First-principles data

## clean α-Al2O3(0001) surface, surface Al atom (bonded to 3 O, and to O of the adsorbate; 0.5 Å above the adsorbate-free surface's top heavy atom) beside intact adsorbed CF3COOH, 0.73 nm⁻² coverage
r²SCAN on r²SCAN+rVV10 geometries results
remark: at best metastable, as a reacted form is lower; a bond of the surface opens
Al Bader charge (ground state): 2.48 e
Bader charge on core-ionised Al, counting the hole's positive charge: 2.96 e